DFT results

Formula & Symmetry & Case & Functional & Remark & Result \\
\hline
SrNiGe$_{2}$ & Cmcm, #63 & (001) slab, 6.3 Å thick film & DFT-LDA & doubtful: it includes the strain energy of another functional's geometry & E$_{surf}$ 1.29 J m⁻² \\
Pt$_{3}$Ni & - & (100) thin film, around 8 angstroms thick, outermost nickel swapped out for cobalt & DFT (r2SCAN) & - & density of states N(E) averaged over approximately E$_{F}$ ± 0.2 eV 1.032 states/eV per atom; spin polarization near E$_{F}$ -35.96 %; maximum site-projected spin moment 2.275 Bohr magnetons \\
Mg$_{3}$Pd$_{4}$In$_{2}$ & P$\bar{3}$m1, #164 & - & rMS-RPBEl & - & density of states N(E) averaged over approximately E$_{F}$ ± 0.4 eV 0.371 states/eV per atom \\
CaHfIr & P4/nmm, #129 & Ta-on-Hf substitution, 1-in-8 replacement & DFT (PBEsol) & - & ΔE$_{sub}$ 0.62 eV \\
MgPt5Ag2 & I4/mmm & (100) surface, 9.8 Å film & DFT (r2SCAN) & - & E$_{surf}$ 1.70 J m⁻² \\
HgIn$_{2}$PbCl$_{4}$ & C2/m, #12 & - & hybrid DFT (HSE06) & - & theoretical largest eigenvalue gap in the neighborhood of the Fermi level 1.972 eV; theoretical HOMO-LUMO gap 1.972 eV \\
WPt$_{5}$ & R32, #155 & neutral Pt vacancy (next to 10 Pt and 2 W), 24-atom supercell, W-rich conditions & DFT (PBEsol) & - & ΔE$_{f}$ 1.14 eV \\
Cs2VF4 & I4/mmm & (100) surface, 6.3 Å film & PBEsol+DMFT & not the ground state & largest lasting magnetic moment of any d shell in the paramagnetic regime 2.975 Bohr magnetons; maximum instantaneous local moment of a d shell 3.008 Bohr magnetons \\
HfCrN & P4/nmm, #129 & (100) slab, 7.7 Å thick film & DFT (PBEsol) & doubtful & E$_{surf}$ 3.19 J m⁻² \\
Rh$_{4}$CuAl$_{3}$ & R$\bar{3}$m, #166 & - & OFR2 & - & density of states N(E) averaged over approximately E$_{F}$ ± 0.4 eV 0.381 states/eV per atom \\
ordered GaSe$_{0.625}$S$_{0.375}$ & P3m1, #156 & neutral Se vacancy (site 2 of 5), 48-atom supercell & r2SCAN+D3(BJ) & - & mean outward relaxation of the nearest neighbours around the defect -0.353 Å; largest displacement of a host atom 0.358 Å \\
ordered Sr$_{1.5}$Ca$_{0.5}$Zn & P4mm, #99 & (110) slab, 10.9 Å thick film & DFT (PBEsol) & - & WF 2.78 eV \\
Zr$_{3}$MoRh$_{2}$ & P$\bar{3}$m1, #164 & Au-on-Rh substitution (site 1 of 3), 1-in-12 replacement & hybrid DFT (HSE06) & - & ΔE$_{sub}$ 1.47 eV \\
Ni3ZnSi2 & P6/mmm & - & DFT (r2SCAN) & - & density of states N(E) averaged over approximately E$_{F}$ ± 0.4 eV 0.397 states/eV per atom \\
Ag2ZnI4 & Pmn21 & Hg substituting for Zn, 1 in 4 & DFT-LDA & - & theoretical largest eigenvalue gap in the neighborhood of the Fermi level 1.635 eV; theoretical HOMO-LUMO gap 1.635 eV \\
La$_{2}$ScTe$_{2}$S$_{2}$ & I4/mmm, #139 & - & MACE-MPA-0 (machine-learned potential) & - & elastic stiffness coefficient c$_{44}$ 24.64 GPa; Poisson's ratio from the Hill-averaged bulk and shear moduli 0.276; v$_{L}$ (polycrystal) 4.364 km/s; aggregate shear-wave velocity V$_{S}$ 2.429 km/s; Debye temperature (elastic) 266.8 K \\
Hf$_{3}$S$_{2}$Se$_{2}$Te$_{2}$ & C2, #5 & neutral Te-on-S antisite, 27-atom supercell & HSE06+D3(BJ) & - & theoretical largest eigenvalue gap in the neighborhood of the Fermi level 0.647 eV; theoretical HOMO-LUMO gap 0.647 eV \\
Sc$_{6}$MnGa$_{5}$ & Immm, #71 & - & DFT (PBEsol) & - & bulk modulus B$_{0}$ 94 GPa \\
A15 Nb3Al & Pm-3n & Sb substituting for Al, 1 in 8 & TM & doubtful: it includes the strain energy of another functional's geometry & ΔE$_{sub}$ -0.72 eV \\
Nb$_{5}$Se$_{4}$ & I4/m, #87 & Ta-on-Nb substitution (12-fold site), 1-in-15 replacement & hybrid DFT (HSE06) & doubtful: the average over energy may be far from the value at the Fermi level itself, and can even change the other way & density of states N(E) averaged over approximately E$_{F}$ ± 0.4 eV 0.404 states/eV per atom \\
Ta$_{2}$WB$_{2}$ & P4/mbm, #127 & - & PET-OMat-S (machine-learned potential) & - & elastic stiffness coefficient c$_{44}$ 223.7 GPa; Poisson's ratio from the Hill-averaged bulk and shear moduli 0.223; v$_{L}$ (polycrystal) 5.982 km/s; aggregate shear-wave velocity V$_{S}$ 3.574 km/s; Debye temperature (elastic) 509.8 K \\
BaAgSbSe3 & P21/m & - & DFT (PBEsol) & without LO-TO splitting & highest-frequency Γ mode without LO–TO splitting 168 cm-1 \\
Sn$_{2}$Si$_{3}$Ge$_{2}$C & Pm, #6 & - & hybrid DFT (HSE06) & - & theoretical E$_{gap}$ 0.00 eV \\
ZrPt7Ge2 & I4/mmm & - & mBEEF & doubtful: it includes the strain energy of another functional's geometry & enthalpy of formation -0.79 eV atom⁻¹ \\